Simulation summary

the aqueous cleavage of the Si-N bond of Si(NH2)2(OH)-NH2 (a cluster model of silicon nitride) by F⁻, 3 further explicit waters, etchant at 1 mol/L, associative path
functional: B3LYP-D4/C-PCM
remark: this method missed its lab check; ωB97M-V's Si-N barriers are far below those from measured etch rates
increase in Gibbs energy at 25 °C across the pair of points setting the barrier in ωB97M-V: 70.5 kJ mol⁻¹

an extra Ru atom in amorphous Zn2SiO4, charge 0, mean over cells' lowest sites
functional: DD-PBE0 on r2SCAN geometries
remark: not checked against measurements; a learned potential made the glass
solution energy relative to a free Ru atom: -2.31 eV

gaseous SnH2Cl, name: chlorodihydridotin
functional: ωB97X-D3(BJ)
mode 1 harmonic frequency (6 modes sorted low to high): 378 cm-1
mode 2 harmonic frequency (6 modes sorted low to high): 495 cm-1
mode 3 harmonic frequency (6 modes sorted low to high): 576 cm-1
mode 4 harmonic frequency (6 modes sorted low to high): 701 cm-1
mode 5 harmonic frequency (6 modes sorted low to high): 1888 cm-1
mode 6 harmonic frequency (6 modes sorted low to high): 1924 cm-1

Hf(OiPr)4 adsorbed on α-cristobalite SiO2(101) with 2.4 OSiMe3 and 2.4 OH per nm², coverage 0.61 per nm², intact
functional: r2SCAN+rVV10
remark: not checked against measurements; one of several forms of this termination; counts from the monomer, though the vapour can be largely dimers
adsorbate binding energy E_b (more negative = stronger binding): -0.88 eV

an extra F atom in amorphous Ti35Al15N50, in one cell, at the highest saddle of the easiest endless path, with nearby atoms Ti 1.91, Al 1.93, Ti 2.41 Å away, without zero-point energy
functional: PBEsol on rescaled r2SCAN geometries
remark: not checked against measurements; the glass itself settled at a saddle, which makes this unsure; for H in metallic glasses such barriers are mostly above the measured ones; a learned potential made the glass
energy barrier to permeation per permeating atom measured from gas-phase F₂: -2.24 eV
diffusion activation energy: 2.60 eV

amorphous InGaZnO₄ cooled from the melt at 3 K/ps, O atom (bonded to 2 Ga and 1 Zn; 2.60 Å from the defect) at interstitial H (charge -1; as H on metal; nearest metals Ga at 1.7 Å, Zn at 1.9 Å, Ga at 2.4 Å, Ga at 2.6 Å and Ga at 3.2 Å)
functional: HSE06 on r2SCAN geometries
remark: such values missed their lab check; a learned potential made the glass; usually not the lowest form at this charge
¹⁷O QCC (C_Q): 4.70 MHz

GaCl3 adsorbed on bare W(110), coverage 0.88 per nm², reacted: split into GaCl (on W) and 2 × Cl (on W), 2 Ga-Cl bonds opened
functional: rev-vdW-DF2
remark: the same calculation in r2SCAN+rVV10 missed its lab check; counts from the monomer, though the vapour can be largely dimers; other products may be lower
E_ads for reactive adsorption from the gas phase (negative if exothermic): -4.52 eV

adsorbed BH₃ on clean TiN(100), coverage 0.86 per nm², intact
functional: r2SCAN+rVV10 in VASP
remark: this method missed its lab check; counts from the monomer, though the vapour can be largely dimers
adsorbate binding energy E_b (more negative = stronger binding): -2.49 eV

missing oxygen atom in amorphous In-Ga-Zn oxide with In, Ga and Zn in the atomic ratio 1:1:4, Fermi level at the conduction band minimum, against ½O2
functional: r2SCAN meta-GGA
remark: a learned potential made the glass; not checked against measurements; some of its traps are shallow in r2SCAN, and may ionise in a larger cell
root-mean-square deviation of the formation energy from its site average, charge 0: 0.32 eV

t-phase HfO₂ (space group P42/nmc) with 6.25 cation% Ce, clamped to the polar phase's (001) plane at -3% biaxial strain, in its own lowest orientation, one quasi-random Hf30Ce2O64 cell
functional: r2SCAN+rVV10
mean Born effective charge on Ce atoms: 5.37 e
mean Born effective charge on Hf atoms: 5.31 e
mean Born effective charge on O atoms: -2.66 e

Au (Fm3̄m), freestanding 0.24 nm (111) film, 1 atomic layer, 300 K, current along [10-1]
functional: PBEsol + non-self-consistent spin-orbit coupling on rescaled r2SCAN geometries
remark: not checked against measurements
G_ball/W: 3.20 G₀/nm
ballistic conductance per unit area: 1.05 ×10¹⁵ S/m²
specific ballistic conductance (G/A) divided by its bulk value: 1.15
electrical conductivity normalized to the bulk value for the same constant relaxation time: 1.31

gas-phase dissociative electron attachment e⁻ + MoCpH(CO) → MoH(CO) + Cp⁻
functional: ωB97M-V//ωB97X-D3(BJ)
remark: not checked against measurements
thermochemical threshold E_th(0 K): 2.18 eV

B and Lu co-doped wurtzite AlN (8.33% and 8.33% of cation sites, respectively), stress-free, one quasi-random Al40B4Lu4N48 cell
functional: r2SCAN+rVV10
remark: this method missed its lab check
high-frequency relative permittivity ε_∞ perpendicular to c: 4.55
high-frequency dielectric constant parallel to the c axis: 4.68

H₃PO₄-promoted Si–N hydrolysis of the silicon nitride model cluster Si(NH₂)(OH)₂-N(SiH₃)₂ in water, 3 further explicit waters, etchant at 1 mol/L, associative path
functional: ωB97M-V/SMD//B3LYP-D4
remark: this method missed its lab check; ωB97M-V's Si-N barriers are far below those from measured etch rates
gas-phase electronic component of the free-energy barrier at 25 °C: 102.6 kJ mol⁻¹
continuum solvation correction ΔΔG_solv to the free-energy barrier at 25 °C: -76.4 kJ mol⁻¹
zero-point correction to the Gibbs free energy barrier at 25 °C: 0.0 kJ mol⁻¹
thermal enthalpy contribution to ΔG‡ at 25 °C: 0.4 kJ mol⁻¹
entropy term (-TΔS) of the free energy barrier at 25 °C: 0.3 kJ mol⁻¹

In- and Ta-codoped o-ZrO₂ (Pca2₁), In at 3.12% and Ta at 3.12% of the cation sublattice, stress-free, one quasi-random Zr30InTaO64 cell, single domain, axis 1 the long one and 3 along the polarization as counted from fluorite
functional: r2SCAN+rVV10
remark: not checked against measurements
elastic modulus C44: 87 GPa
elastic modulus C55: 88 GPa
elastic modulus C66: 125 GPa

periodic (100) heterostructure of rutile-structured TiO₂ and ZrO₂, 2 and 1 cation planes in turn, stress-free, space group Pnn2
functional: HSE06 on r2SCAN+rVV10 geometries
remark: not checked against measurements; the rutile cell can't hold a distortion that may lower it
calculated band-gap energy: 3.76 eV

gas-phase dissociation AlCl3(PH3)⁺ (in loosely held pieces) → AlCl2(PH3) + Cl⁺
functional: ωB97M-V//ωB97X-D3(BJ)
remark: not checked against measurements; DFT may falsely share the charge between the ion's pieces
0 K dissociation energy: 8.35 eV

CoCp2 adsorbed on Ru(0001), with a full layer of H in fcc hollows, coverage 0.99 per nm², intact
functional: rev-vdW-DF2
remark: not checked against measurements
adsorbate binding energy E_b (more negative = stronger binding): -1.15 eV

ScF3(100) at its fivefold site, reaction Sc* + 3 F* + SiCl4(g) → Sc vacancy + ScF2Cl(g) + SiFCl3(g) at a top Sc atom (originally bonded to 5 F), 1.62 nm² cell
functional: RPBE//r2SCAN+rVV10
remark: r2SCAN+rVV10 missed its lab check on which materials etch; the vacancy's form may be peculiar to r2SCAN+rVV10
overall reaction energy, normalized per atom removed: 4.31 eV

CoAl (Pm3̄m), S bound to the Al vacancy, S next to 8 Co and 6 Al, including the vacancy's formation, S taken from S2 gas, removed Al referred to the pure element
functional: r2SCAN+rVV10 on rescaled r2SCAN geometries
remark: not checked against measurements; run without spin, though r2SCAN would give the crystal moments
solution energy without ZPE correction: 2.52 eV
energy of solution corrected for zero-point vibrations using r2SCAN frequencies: 2.53 eV

Ta₃N₅ (Cmcm), chromium at an interstitial site (Crᵢ)
functional: r2SCAN with HSE06 band edges
remark: a lower state may be missing; less sure for a partly filled d or f shell; an unsure finite-size correction
(+4/+6) defect level above the top of the valence band: 0.36 eV
(+4/+6) defect level below the bottom of the conduction band: 1.91 eV

Cu₂O(100) with a bridging OH density of 5.6 nm⁻², as a model of the native oxide on Cu, H2O adsorbed on a full inhibitor layer of acetylacetone (enol) (bound by Hacac + OH* → C5H7O2* + H2O; 2.8 per nm²), 1.43 nm² cell
functional: optB88-vdW//r2SCAN+rVV10
remark: r2SCAN+rVV10 missed its lab check on layers' densities and losses
energy of molecular adsorption, with negative values meaning bound: -0.49 eV

NH₂/OH/NH-terminated a-Si₂N₂O (1.7, 3.4 and 3.4 groups/nm², respectively), etch step (*O)SiF3 + HF(g) → *OH + SiF4(g) (HF breaking the last Si-O back bond; once the site has reacted with 2 HF; the site also has a dative bond to *NH2), at the Si that starts bonded to F at 1.64, F at 1.64, F at 1.67, N at 1.75 and O at 1.77 Å, whose 1.77 Å bond breaks, 1.18 nm² cell
functional: HSE06-D3(BJ)//r2SCAN+rVV10
remark: not checked against measurements; one patch of a glass that a learned potential made; one site of one small amorphous model; the reference surface relaxed to a lower form; the surface is metastable, as it has a lower form
initial-state adsorption energy E_ad (negative for binding): -0.67 eV
energy of reaction for the most favourable site examined, with reactants and products at infinite separation: -0.33 eV

Li + C system (two neutral atoms in free space), lowest electronic state found, relative to the separate atoms
functional: scalar-relativistic CCSD(T)
remark: not checked against measurements
interatomic potential energy U(r) at r = 0.05 Å: 3907.0 eV
interatomic potential energy U(r) at r = 0.07 Å: 2528.3 eV
interatomic potential energy U(r) at r = 0.1 Å: 1550.6 eV
interatomic potential energy U(r) at r = 0.125 Å: 1122.1 eV
interatomic potential energy U(r) at r = 0.15 Å: 849.2 eV
interatomic potential energy U(r) at r = 0.2 Å: 524.9 eV